First-principles data

Formula, System, Functional, Remark, ¹⁷O quadrupolar coupling constant C_Q [MHz], ηQ
low-density a-InGaZnO₄ model with ρ = 5.53 g·cm⁻³, "O atom (bonded to 1 In and 2 Ga; 3.63 Å from the defect) at an O vacancy holding two H (charge 0; as two H on metals; the missing O was bonded to 2 In and 2 Zn; nearest metals In at 2.0 Å, Zn at 2.2 Å, In at 2.3 Å, Zn at 2.5 Å and Zn at 3.5 Å)", r2SCAN, such values missed their lab check; a learned potential made the glass, 3.93, 0.29